CoVO4 [Cmcm] was studied in r²SCAN+U, where its density of states effective mass for electrons equals 2.5 m_e, its effective DOS Nc (T = 300 K) equals 9.7e+19 per cm³, its energy offset of the second conduction band from the first equals 0.59 eV, its hole effective mass mh* equals 2.7 m_e, its DOS effective mass m*_DOS (holes) equals 8.3 m_e and its 300 K effective density of valence-band states NV equals 6e+20 per cm³. HfZrTiIn [P4/nmm] was studied in r²SCAN, where its net spin moment equals 0.00 μB/atom. Within r²SCAN, V4W5Mo2 [C2/m, #12] is found to have a formation enthalpy of -0.10 eV per atom. YAgSnS4 [Imma] was studied in r²SCAN, where its B0 equals 63 GPa.